First-principles data

[DFT-PBEsol] amorphous SiO2 surface carrying 4.1 × 10¹⁴ OH/cm², band of the Si-O stretch of OH bonded to Hf and Si (one mode per cell) at the reacting site before the step O-H* + O-HfBr3* → (O)2HfBr2* + HBr (earlier: HfBr4 binds at O-H and loses Br as HBr), lateral cell size 1.5 nm² (remark: such values missed their lab check in r2SCAN+rVV10; one small patch, and a learned potential made the glass): harmonic wavenumber = 817 cm-1
[DFT-PBEsol] clean Si(001)-(2×1) surface, band of the Si-H stretch of SiH bonded to Ge and two Si (one mode per cell) at the reacting site after the step Ge2H6(g) → Ge2H5* + H* (at the two atoms of one dimer (bare Si and bare Ge)), lateral cell size 2.4 nm² (remark: the product may have lower forms): harmonic wavenumber = 2086 cm-1
[rev-vdW-DF2] amorphous Al2O3 surface carrying 7.2 × 10¹⁴ OH/cm², band of the O-H stretch of hydrogen-bonded OH bonded to two Al (the lower in wavenumber of 2 such; one mode per cell), lateral cell size 1.1 nm² (remark: such values missed their lab check in r2SCAN+rVV10; one small patch, and a learned potential made the glass): harmonic wavenumber = 3228 cm-1
[RPBE at r2SCAN's lattice] wurtzite gallium mononitride, F_i–B_Ga, charge 0, C1 but nearly Cs symmetry, local vibrational mode: the 3rd highest of 7 (remark: may lie within the host's longitudinal optical band): harmonic wavenumber = 787 cm-1
[r2SCAN+rVV10] β-Si3N4(0001) functionalized with NH2 at 6.0/nm² and NH at 6.0/nm², gain peak (mostly the scissor of NH2 bonded to Si) in the infrared difference spectrum (after less before, reacting groups only, field normal to the surface, 20 cm-1 line width) of the step Ru(chd)(CO)3 → Ru(chd)(CO)2* + CO (chd = 1,3-cyclohexadiene), lateral cell size 1.5 nm² (remark: such values missed their lab check in r2SCAN+rVV10; the product may have lower forms): harmonic wavenumber = 1567 cm-1
[rev-vdW-DF2] hydroxylated monoclinic HfO2(001) slab carrying 7.6 bridging OH groups per square nanometer, band of the bend of OH bonded to two Hf (the 2nd highest in wavenumber of 3 such; 3 modes per cell) at the reacting site before the step O-H* + MoO2Cl2 → O-MoO2Cl* + HCl, lateral cell size 1.1 nm² (remark: such values missed their lab check in r2SCAN+rVV10): harmonic wavenumber (intensity-weighted mean) = 693 cm-1
[DFT-r2SCAN] diamond-cubic Ge [Fd-3m], C on Ge's site next to interstitial H, at the measured lattice, charge 0, C3v symmetry, local vibrational mode: the 3rd highest of 4, 2-fold degenerate: harmonic wavenumber = 540 cm-1, harmonic wavenumber (64-site cell, one k-point) = 544 cm-1, harmonic wavenumber (D in place of the defect's H) = 515 cm-1, harmonic wavenumber (¹³C in place of ¹²C at the defect's C) = 522 cm-1
[DFT-r2SCAN] cubic yttrium sesquioxide, Va_O–Al_Y, charge +2, C1 symmetry, local vibrational mode: the 2nd highest of 3, mostly of atoms other than the defect's Al (remark: its lab check passed, but had no case like this; the structure may be metastable in r2SCAN; may lie within the host's longitudinal optical band): harmonic wavenumber = 654 cm-1, harmonic wavenumber (¹⁸O in place of ¹⁶O at an O 1.83 Å from the defect's Al) = 639 cm-1
[r2SCAN+rVV10] amorphous InGaZnO4 surface carrying 6.9 × 10¹⁴ OH/cm², band of the skeletal bend at SiH2 bonded to N and O (mixed with the skeletal bend at C bonded to three C and N; rock of CH3 bonded to C; one mode per cell) at the reacting site before the step O-SiH2(NHtBu)* + H2O → O-SiH2(OH)* + tBuNH2 (earlier: SiH2(NHtBu)2 binds at O-H and loses NHtBu as tBuNH2), lateral cell size 1.2 nm² (remark: such values missed their lab check in r2SCAN+rVV10; one small patch, and a learned potential made the glass): harmonic wavenumber = 506 cm-1, harmonic wavenumber with D in place of H = 445 cm-1